Within PBEsol on HSE06 geometries, the complex formed by a Ge-for-Y substitution and a Ge-for-Y substitution in cubic yttrium sesquioxide (Ia-3, no. 206) (charge +1, spin 1/2, on the Y site with 6 O at a mean 2.28 Å and the Y site with 6 O at a mean 2.28 Å, about C1 symmetry, nucleus: Y with 6 O at 2.22 to 2.48 Å, 3.69 Å from the atom with the most spin) (remark: this charge is never the stable one; the isotropic part lacks core polarization) is found to have a ⁸⁹Y isotropic hyperfine coupling constant of -9.01 MHz and an anisotropic ⁸⁹Y hyperfine parameter b (A∥ = a + 2b) of -0.82 MHz.